1. Si0.5Ge0.5(100) 2×1 with a single H bonded to each dimer atom, etch step (*Si)2(*SiH)GeH + H(g) → (*Si)(*SiH)GeH2 + *Si• (H• breaking the Ge-Si back bond, from the Ge side), Ge site with initial d(Ge–H) = 1.54 Å and d(Ge–Si) = 2.40, 2.41, 2.44 Å, 1.22 nm² supercell: rev-vdW-DF2//r2SCAN+rVV10 (remark: not checked against measurements; one random arrangement of the alloy) ΔE from the separated reactants to the product -0.98 eV
2. Mo(CO)* → Mo* + CO* on the Mo(111) surface: r2SCAN+rVV10//rev-vdW-DF2 (remark: this method puts whole depositions too far uphill) reaction energy with each species adsorbed separately -0.15 eV
3. decomposition of adsorbed SiH3N(C(CH3)(NCH3))(CH3) to adsorbed N,N'-dimethylacetamidinate and adsorbed SiH3 over the Ni/Si-terminated (111) surface of NiSi, Me-amd: N,N'-dimethylacetamidinate: optB88-vdW//rev-vdW-DF2 (remark: not checked against measurements) reaction energy with each species adsorbed separately -0.51 eV
4. the reaction Rh(MeCp)* → Rh* + (MeCp)* on Rh(211): RPBE//rev-vdW-DF2 (remark: this method puts whole depositions too far uphill) reaction energy with each species adsorbed separately 0.10 eV
5. β-Si3N4(0001) with 6.0 × 10¹⁴ cm⁻² OH and 6.0 × 10¹⁴ cm⁻² NH, reaction O-H* + HfCp(OMe)3 → O-Hf(OMe)3* + CpH (HfCp(OMe)3 = (cyclopentadienyl)trimethoxohafnium), in-plane cell area 1.50 nm²: HSE06-D3(BJ)//r2SCAN+rVV10 (remark: not checked against measurements; the slab has a lower form) final-state energy with products adsorbed, relative to reactants at infinite separation -0.82 eV, reaction energy from the separated reactants to the separated products -0.52 eV, ΔE_rxn (separated reactants → separated products, surface annealed) -0.70 eV, ΔE_des (gaseous product) 0.30 eV
6. Si(100)-(2×1):H with one H on each dimer atom, etch step (*Ge)(*Si)(*SiH)SiH + F2(g) → (*Si)(*SiH)SiHF + *GeF (F2 breaking the Si-Ge back bond; Ge in place of one of the site's Si neighbours), 1.18 nm² slab cell: rev-vdW-DF2//r2SCAN+rVV10 (remark: not checked against measurements) ΔE from the separated reactants to the product -5.93 eV
7. (100)-oriented germanium with a bare surface of tilted dimers in p(2×2) periodicity, etch step F2(g) → 2 F (each on 1 Ge) (F2 breaking its F-F bond), A_cell = 1.28 nm²: rev-vdW-DF2//r2SCAN+rVV10 (remark: not checked against measurements) reaction energy ΔEr (product relative to isolated reactants) -7.01 eV
8. reaction Ru(tmm)(CO)2* → Ru(CO)2* + tmm* on Ru/Si-terminated CsCl-type RuSi(110), tmm: trimethylenemethane: r2SCAN+rVV10//rev-vdW-DF2 (remark: this method puts whole depositions too far uphill) reaction energy with each species adsorbed separately 0.14 eV
9. the reaction CH2C* → CHC* + H* on Si-terminated NiSi2(111): rev-vdW-DF2 (remark: not checked against measurements) reaction energy with each species adsorbed separately 0.66 eV
10. dissociation of adsorbed SiCH3 into adsorbed CH3 and Si on Co/Si-terminated CoSi(100): RPBE//rev-vdW-DF2 (remark: not checked against measurements) reaction energy with each species adsorbed separately 0.33 eV
11. amorphous Al2O3 with 7.2 OH per nm², reaction [C2F3O2]* + Mo(CO)6 → [C2F3O2]Mo(CO)5* + CO at a full inhibitor layer of CF3COOH (bound by CF3COOH + OH* → C2O2F3* + H2O; 3.6 per nm²), 1.11 nm² cell: ωB97M-V//r2SCAN+rVV10 (remark: not checked against measurements; one patch of a glass that a learned potential made; the slab has a lower form) final-state energy with products adsorbed, relative to reactants at infinite separation 0.35 eV
12. elementary step Ti(NH2)F4* → TiF4* + NH2* on TiN(100) with mixed N/Ti termination: r2SCAN+rVV10//rev-vdW-DF2 (remark: this method puts whole depositions too far uphill) reaction energy with each species adsorbed separately 0.53 eV
13. the reaction CH3N(CH)CHCH(O)N(CH3)CH3* → CH3N(C)CHCH(O)N(CH3)CH3* + H* on Co(0001): r2SCAN+rVV10//rev-vdW-DF2 (remark: not checked against measurements) reaction energy with each species adsorbed separately -0.04 eV
14. Ru (0001), bare, reaction [C4H9S]* + MoCl5 → Cl* + [C4H9S]MoCl4 at a full inhibitor layer of butanethiol (bound by BuSH → C4H9S* + ½ H2; 5.7 per nm²), in-plane cell area 1.57 nm²: r2SCAN+rVV10 (remark: not checked against measurements; the separated products may be too high) reaction energy from the separated reactants to the separated products 0.60 eV
15. OH-terminated amorphous SiO2 (4.1 OH nm⁻²), reaction [C2F3O2]* + Ru(EtCp)2 → EtCp* + [C2F3O2]Ru(EtCp) (Ru(EtCp)2 = bis(ethylcyclopentadienyl)ruthenium) at a full inhibitor layer of CF3COOH (bound by CF3COOH + OH* → C2O2F3* + H2O; 3.4 per nm²), in-plane cell area 1.45 nm²: HSE06-D3(BJ)//r2SCAN+rVV10 (remark: not checked against measurements; one patch of a glass that a learned potential made; the slab has a lower form) final-state energy with products adsorbed, relative to reactants at infinite separation 2.46 eV, reaction energy from the separated reactants to the separated products 2.43 eV
16. SiH3OC(CH3)(CHC(CH3)(O))* → SiH3* + acac* on Ir(111), acac: acetylacetonate: rev-vdW-DF2 (remark: not checked against measurements; a lower, chelated state may have been missed) reaction energy with each species adsorbed separately -0.54 eV
17. the reaction AlH2(acac)* → AlH2* + acac* on Al-terminated θ-CuAl2(001), acac: acetylacetonate: optB88-vdW//rev-vdW-DF2 (remark: this method puts whole depositions too far uphill; the surface itself rearranges) reaction energy with each species adsorbed separately 0.29 eV
18. amorphous WO3 with 4.1 OH/nm² (model of the native oxide on W), reaction O-H* + Ru(EtCp)2 → O-Ru(EtCp)* + EtCpH (Ru(EtCp)2 = bis(ethylcyclopentadienyl)ruthenium) at a full inhibitor layer of bis(dimethylamino)dimethylsilane (bound by SiMe2(NMe2)2 + 2 H* → SiC4H13N* + C2H7N; 2.0 per nm²), less one molecule per cell,, in-plane cell area 1.46 nm²: rev-vdW-DF2//r2SCAN+rVV10 (remark: not checked against measurements; one patch of a glass that a learned potential made) final-state energy with products adsorbed, relative to reactants at infinite separation 0.78 eV, reaction energy from the separated reactants to the separated products 0.94 eV
19. the reaction Cu(C2H4)* → Cu* + C2H4* on Cu(111): RPBE//rev-vdW-DF2 (remark: this method puts whole depositions too far uphill) reaction energy with each species adsorbed separately 0.86 eV
20. the reaction Al(N(CH3)2)(CH3)2* → Al(N(CH3)2)(CH3)* + CH3* on Al/Sc-terminated Al3Sc(111): optB88-vdW//rev-vdW-DF2 (remark: this method puts whole depositions too far uphill) reaction energy with each species adsorbed separately -0.06 eV
21. the reaction CH4* → CH3* + H* on Al-terminated RuAl(100) precovered with 5.6 CH3 per nm², 1.07 nm² cell: optB88-vdW//rev-vdW-DF2 (remark: not checked against measurements; the layer rearranges into a higher form than its reference, and a lower one may exist) reaction energy with each species adsorbed separately 0.44 eV
22. the reaction TaI5* + H* → TaI4* + HI* on Si-terminated TaSi2(10-12): RPBE//rev-vdW-DF2 (remark: this method puts whole depositions too far uphill) reaction energy with each species adsorbed separately 0.10 eV
23. cyclo[CCHCHCHCHCH]* → cyclo[CCCHCHCHCH]* + H* on Si-terminated tetragonal WSi2(112): r2SCAN+rVV10//rev-vdW-DF2 (remark: not checked against measurements) reaction energy with each species adsorbed separately 0.09 eV
24. loss of the CH3C(O)CHC(CH2)O ligand from Ni(CH3C(O)CHC(CH2)O)* to the Ni(111) surface, leaving Ni*: rev-vdW-DF2 (remark: this method puts whole depositions too far uphill) reaction energy with each species adsorbed separately 0.57 eV